First-principles data

At the RPBE//r2SCAN+rVV10 level, the etch step (*Si)2(*SiBr)SiBr + H(g) → Si-H-Si, with the radical bridging the two atoms whose bond has parted (H• breaking the Si-Si dimer bond) on Si(100)-(2×1), with one Br on each dimer atom (1.18 nm² cell) (remark: not checked against measurements) shows an adsorption energy before reaction (negative if bound) of 0.09 eV.
At the HSE06-D3(BJ)//r2SCAN+rVV10 level, the reaction GeCl2(g) → GeCl2* (addition to dangling bonds; the Ge atom bridges the two sites) at the two atoms of one dimer (bare Ge and bare Ge) on clean Ge(001)-(2×1) (surface supercell of 2.56 nm²) (remark: not checked against measurements; one of the step's bonds has already formed) shows an adsorption energy before reaction (negative if bound) of -1.07 eV.
According to RPBE//r2SCAN+rVV10, the ligand transfer O* + COCl2 → O-COCl* + Cl*, which hands Cl to a top Hf atom (originally bonded to 5 O) on bare a-HfO2 (cell area 1.19 nm²) (remark: not checked against measurements; one patch of a glass that a learned potential made) has an adsorption energy before reaction (negative if bound) of 0.01 eV, a reaction energy (from the separated reactants to the product) of -1.96 eV and a reaction energy (from the separated reactants to the product, at the best site found) of -2.35 eV.
According to r2SCAN+rVV10, the reaction CH4(g) + H* → CH3* + H2(g) (exchange with a surface group; the two bonds swap partners) at a surface C atom at a step's edge on H-saturated 4H-SiC(0001) with single-bilayer steps (surface supercell of 2.62 nm²) (remark: not checked against measurements) has an adsorption energy before reaction (negative if bound) of -0.14 eV and a reaction energy (from the separated reactants to the separated products) of 1.23 eV.
At the HSE06-D3(BJ)//r2SCAN+rVV10 level, the ligand transfer F* + AlCl(CH3)2 → CH3* + AlFCl(CH3), which hands CH3 to a top Hf atom (originally bonded to 6 F) on glassy HfOF2 (cell area 1.39 nm²) (remark: not checked against measurements; one site of one small amorphous model) shows an adsorption energy before reaction (negative if bound) of -2.01 eV, a reaction energy (from the separated reactants to the separated products) of 0.39 eV, a reaction energy (from the separated reactants to the adsorbed products, before desorption) of -2.06 eV and a desorption energy of the gaseous product of 2.45 eV.
At the HSE06-D3(BJ)//r2SCAN+rVV10 level, the ligand transfer F* + HCl → Cl* + HF, which hands Cl to a top Zr atom (originally bonded to 6 F) on β-ZrF4(-111) (1.80 nm² cell) (remark: not checked against measurements) shows an adsorption energy before reaction (negative if bound) of -0.39 eV, a reaction energy (from the separated reactants to the separated products) of 0.19 eV, a reaction energy (from the separated reactants to the adsorbed products, before desorption) of 0.04 eV and a desorption energy of the gaseous product of 0.15 eV.
At the HSE06-D3(BJ)//r2SCAN+rVV10 level, the etch step (*O)3Si(OH) + HF(g) → (*O)2SiF(OH) + *OH (HF breaking the Si-O back bond) on amorphous SiO2 surface with 1.4 free OH/nm² (scission of the 1.64 Å bond at the Si with starting Si-O bonds of 1.62, 1.64, 1.64 and 1.66 Å, in-plane cell area 1.45 nm²) (remark: not checked against measurements; a lower adsorbed state, with the proton already passed, may exist; one patch of a glass that a learned potential made; one site of one small amorphous model; the surface is metastable, as it has a lower form) shows an adsorption energy before reaction (negative if bound) of -0.58 eV.
According to HSE06-D3(BJ)//r2SCAN+rVV10, the etch step (*N)SiF3 + HCOOH(g) → *NH + SiF3(OCHO)(g) (HCOOH breaking the last Si-N back bond; once the site has reacted with 2 HF) on β-Si3N4(0001) with 6.0 NH2 and 6.0 NH per nm² (1.50 nm² cell) (remark: not checked against measurements) has an adsorption energy before reaction (negative if bound) of -0.70 eV, a reaction energy (from the separated reactants to the separated products) of 0.00 eV, a reaction energy (from the separated reactants to the adsorbed products, before desorption) of -0.64 eV and a desorption energy of the gaseous product of 0.64 eV.